O vacancy in the vicinity of the a-InGaZn4O7/a-Al2O3 interface (1.0 Å deep in the a-InGaZn4O7 layer measured from interface 1, bonded to 1 Al, 2 Ga and 1 Zn) was studied in HISS (remark: one site in one model; shallow levels aren't counted; a lower structure may be missing), where its thermodynamically stable charge state with EF at the valence band maximum of amorphous InGaZn4O7 equals 2 e and its charge state of lowest formation energy at the conduction band minimum of amorphous InGaZn4O7 equals 0.00 e. Within HISS, an O vacancy with 2 N in place of 2 O beside it near the interface of amorphous HfO2 on amorphous InGaZn4O7 (0.2 Å into the amorphous HfO2 from interface 1) (remark: one site in one model; shallow levels aren't counted; the defect moves or rebonds away from this site) is found to have a thermodynamically stable charge state with EF at the valence band maximum of amorphous InGaZn4O7 of 4 e and a charge state of lowest formation energy at the conduction band minimum of amorphous InGaZn4O7 of 0.00 e.